Simulation summary

reaction Al(CH$_3$)$_2$Cl* → Al(CH$_3$)Cl* + CH$_3$* on the Al/Co termination of CoAl(110) precovered by Cl at 6.6 per nm², surface cell area 0.91 nm² by harmonic transition-state theory on RPBE//rev-vdW-DF2 (remark: may include the slab's own magnetism; the program warned about an electronic state; the layer rearranges into a higher form than its reference, and a lower one may exist; any barrier to entering the layer is left out; may be too fast, as any rise to the separated fragments isn't counted) -> log10 of the reactive sticking coefficient at 300 °C, neglecting site blocking by the layer -21.0
HCHO_ads → HCO_ads + H_ads on aluminum-terminated NiAl(100) by RPBE//rev-vdW-DF2 (remark: not checked against measurements) -> ΔE of reaction with adsorbates at infinite separation -0.22 eV
hydrogen-terminated 4H-SiC(0001) surface with bilayer-high steps, band of the bend of CH bonded to three Si (mixed with the antisymmetric Si-C stretch of CH bonded to three Si; 4 modes per cell) at the reacting site before the step H* + H* → H2(g) (at two neighbouring atoms of a step's edge (C-H and C-H); with very narrow terraces), cell area 2.6 nm² by DFT-PBEsol (remark: not checked against measurements) -> IR intensity per cell with the field normal to the surface 25 km/mol
sphalerite-type CdTe, Re$_{Cd}$, net spin moment: 4 μB for charge +1, 5 μB for charge 0, metastable defect configuration for charge +1 by DFT-r2SCAN (remark: this method missed its lab check) -> charge-state transition level (+/0) referenced to the VBM 0.53 eV, charge-state transition level (+/0) under the CBM 0.64 eV
reaction Ti(N(CH3)2)2Cl2* → Ti(N(CH3)2)Cl2* + N(CH3)2* on Si-terminated C54-TiSi2(111) precovered with 17.6 Ti per nm², surface cell area 1.36 nm² by RPBE//rev-vdW-DF2 (remark: the program warned about an electronic state) -> transition-state level on the energy profile, with the gas-phase reactant as zero -2.18 eV, difference in gas-referenced transition-state energy between the covered and clean surfaces (covered − clean) -2.57 eV
Ca dissolved interstitially in a-SiCN:H with 21% H, most stable site in each amorphous cell, cell-averaged by PBEsol on r²SCAN geometries (remark: not checked against measurements; the glass is a bond-switching model; the guest binds to a flaw of the glass in some cells; this method may prefer other sites; a charge between them is left out, as it didn't stay on the guest) -> charge-state transition level (2+/0) referenced to the VBM 0.72 eV
reaction Ir(CH2CHCHCH2)(Cp)* → Ir(CH2CHCHCH2)* + (Cp)* on Ir(211) precovered with 7.7 NH per nm², surface cell area 1.82 nm² by harmonic transition-state theory on optB88-vdW//rev-vdW-DF2 (remark: the same calculation in rev-vdW-DF2 missed its lab check on clean surfaces' barriers; may be too fast, as any rise to the separated fragments isn't counted) -> log10 of the rate constant of the forward reaction in s⁻¹ at 200 °C -1.9, log10 of the rate constant of the forward reaction in s⁻¹ at 300 °C 0.5, log10 of the rate constant of the forward reaction in s⁻¹ at 400 °C 2.2
reactant complex of the gas-phase ligand exchange YCp3 + Al(CH3)3 → Y(CH3)Cp2 + Al(CH3)2Cp, total electron spin 0 by r²SCAN-D4//ωB97X-D3(BJ) (remark: not checked against measurements) -> enthalpy at 298 K with respect to the infinitely separated reactants -43.0 kJ/mol
a single Ga adatom on W(110) by r²SCAN+rVV10 (remark: this method missed its lab check on barriers) -> adatom migration barrier for hopping in the most favorable direction 0.533 eV
vitreous CaMgSi$_2$O$_6$, reaction Mg-O + NH3 → Mg-NH2 + H-O of one molecule with one Mg-O bond, one representative 1.99 Å Mg–O bond, attacked Mg bonded to 5 O, leaving O bonded to 1 Si, 1 Mg and 1 Ca at 101° and 114° to the bond by rev-vdW-DF2 on r²SCAN+rVV10 geometries (remark: barely checked against measurements; a learned potential made the glass; other bonds change too; probably about 0.2 eV too low, to judge by coupled cluster on molecules; the search is unsure in glasses with a metal; includes the molecule's move from another atom, where it may react more easily; the product is barely a minimum) -> transition-state energy above the molecule's lowest state beside the bond 2.00 eV
a Si dangling bond (backed by one Ge, one O and one Si) near the interface of HfO2/SiO2 on Si0.5Ge0.5(001) strained to Si, 0.4 Å into the Si0.5Ge0.5 from interface 4, the lower (001) face of Si0.5Ge0.5 against SiO2, total charge 0, reaction: among the atoms of Si• + HF, a step that breaks Hf-F and forms Si-F by HISS + transition-state theory with a kT/h prefactor (remark: one path at one site in one model; a more direct path may be much lower; the reactants have a lower arrangement; not checked against measurements) -> log₁₀ k₊ (k₊ in s⁻¹) at 125 °C -9.5, log₁₀ k₊ (k₊ in s⁻¹) at 400 °C -0.1
TaAl$_3$ (space group I4/mmm, tetragonal), O$_{i}$-v$_{Al}$ pair, Al vacancy at Wyckoff 2b, D0_22 structure by DFT-PBEsol (remark: not checked against measurements; probably only metastable against splitting into two defects) -> formation energy relative to the most stable O site in the extreme Al-rich limit, where a native defect has zero formation energy 3.39 eV, formation energy relative to the most stable O site in the extreme Ta-rich limit, where a native defect has zero formation energy 0.74 eV, relative formation energy of O (most stable site = 0) at chemical potentials midway between the two limits 1.88 eV
an O vacancy holding one H in amorphous In-Sn-Zn oxide (In:Sn:Zn = 4:1:1), charge -1, with H bonded to In at 1.74 Å, In at 2.44 Å, and 2.53 Å from the nearest O by DFT-r2SCAN (remark: a learned potential made the glass; this method's wavenumbers just missed their lab check) -> largest harmonic wavenumber of the hydrogen vibrations 1633 1/cm, Bader charge of H -0.37 e
gas-phase dissociation NbPhCl4⁻ → NbCl4⁻ + Ph by ωB97M-V//ωB97X-D3(BJ) (remark: not checked against measurements) -> dissociation energy at 0 K 2.36 eV
α-cristobalite SiO$_2$(101) with single silanols (one OH per surface Si) at 4.9 per nm², reaction O-H* + FeCp2 → O-Fe(C5H5)* + CpH (first ligand exchange), 1.63 nm² surface cell by HSE06-D3(BJ)//r²SCAN+rVV10 (remark: r2SCAN+rVV10 missed its lab check on barriers; a higher saddle may lie on the way; a spin crossing wasn't calculated; a structure isn't fully relaxed; its electronic state is in doubt; the path was followed in a higher electronic state) -> surface reaction barrier from the adsorbed reactant, E$_{act}$ 1.97 eV, ΔE$_{TS}$ with reactants at infinite separation as reference 1.19 eV, reverse activation barrier measured from the adsorbed final state 0.85 eV, overall energy barrier including desorption (largest rise from any state to a later one) 1.97 eV
gaseous Sn(allyl)Cl3, name: (allyl)trichlorotin by ωB97M-V//ωB97X-D3(BJ) -> chlorine 3p content of the orbital containing the added electron in the fragmented negative ion 40 %, tin 5s content of the orbital containing the added electron in the fragmented negative ion 30 %, tin 5p content of the orbital containing the added electron in the fragmented negative ion 20 %, carbon 2p content of the orbital containing the added electron in the fragmented negative ion 8 %, excess-electron orbital RMS radius, dissociated anion 2.4 angstrom
[GeF(H$_2$O)$_2$]⁺(aq), trigonal pyramidal, S = 0 by B3LYP-D4/C-PCM with no outer waters -> bond distance R(Ge–F) 1.813 angstrom, Ge–O(H2O) bond length 2.093 angstrom
lone Ni adatom at a square-microfaceted A step on Al(111) by r²SCAN+rVV10 (remark: this method missed its lab check on metal adatoms; one such structure, met by chance) -> adsorption energy of the atom from vacuum, after it has incorporated into or reconstructed the surface -5.297 eV
amorphous Hf2Si2O5N2, reaction Hf-O + NH3 → Hf-NH2 + H-O of one molecule with one Hf-O bond, at one 2.03 Å bond picked as typical, with the attacked Hf bonded to 5 O and 1 N, and the leaving O to 1 Si and 2 Hf at angles of 84° and 131° to the bond by rev-vdW-DF2 on r²SCAN+rVV10 geometries (remark: not checked against measurements; a learned potential made the glass; other bonds change too; the search is unsure in glasses with a metal) -> encounter complex energy relative to the infinitely separated molecule and glass 0.29 eV
reaction Ni(CH2CHCH2)2(g) → Ni(s) + 2 C2H2(g) + 2 CH3(g) by CCSD(T) with measured sublimation enthalpies -> 298 K reaction enthalpy 5.97 eV
polar orthorhombic Hf$_{0.5}$Zr$_{0.5}$O$_2$ with Ce substituting for 12.5% of the cations, uniform cation-plane-crossing switching path through Pbcm (oxygen crosses), (111) film, ε$_{biax}$ = 0%, one quasirandom Hf$_{14}$Zr$_{14}$Ce$_4$O$_{64}$ cell by DFT-r2SCAN (remark: not checked against measurements) -> activation barrier for ferroelectric switching 160.0 meV per formula unit, end-point energy difference of the switching path (final minus initial) at fixed dopant arrangement 0.1 meV per formula unit, P$_{sp}$ (half the switching charge along c) 72.1 μC cm⁻²
amorphous In2O3, In atom (bonded to 4 O; 2.69 Å from the defect) at interstitial H (charge -1; as a hydroxyl; nearest metals In at 2.7 Å, In at 2.8 Å, In at 2.9 Å, In at 3.2 Å and In at 3.7 Å) by DFT-r2SCAN (remark: not checked against measurements; a learned potential made the glass; metals trap two of the electrons, and in HSE06 such forms are almost never as stable as charge +1; without the cell's charged background, about 0.2 eV higher per unit of positive charge; with the core hole its sign may differ) -> In 1s BE shift (initial state only) vs. mean In BE of the defect-free film 0.50 eV, initial-state contribution to the In 1s binding energy shift, referenced to the same atom with no defect present 0.16 eV
interstitial O$_2$ molecule in 4:2:3 amorphous In-Ga-Zn oxide (ratio In:Ga:Zn), at a site beside a void where it rests at charge 0 as a triplet O2 molecule, with O bonded to Zn at 2.32 Å, Zn at 2.37 Å, and O bonded to Zn at 2.23 Å, Fermi level at the conduction band minimum, against O2 gas by DD-PBE0 (remark: a learned potential made the glass; not checked against measurements, and a related check on crystals missed; without dispersion; one site in one model; includes a lasting rearrangement of the glass) -> energy of formation for charge state -1 0.34 eV
the reaction Ru(acac)3* + H* → Ru(acac)2* + Hacac* on Al-terminated RuAl(100) precovered with 11.2 H per nm², 1.61 nm² cell, Hacac: acetylacetone (enol), acac: acetylacetonate by harmonic transition-state theory on optB88-vdW//rev-vdW-DF2 (remark: the same calculation in rev-vdW-DF2 missed its lab check on clean surfaces' barriers; the barrier may be far too high, as the path may not begin at the reactant's lowest pose; a lower path, on which other bonds change too, may exist; only an estimate, as no saddle converged; may be too fast, as any rise to the separated fragments isn't counted) -> log10 of the forward rate constant in s⁻¹ at 200 °C, per site at unit coverages -15.1, log10 of the forward rate constant in s⁻¹ at 300 °C, per site at unit coverages -10.2, log10 of the forward rate constant in s⁻¹ at 400 °C, per site at unit coverages -6.7